Simulation summary

We ran SCAN on tetragonal Ti2SiC (P4/mmm) (remark: doubtful: the cell and its end members may not have kept one structure) and found that its TiC–TiSi mixing energy (Fm-3m endmembers as reference) is 446.5 meV atom⁻¹.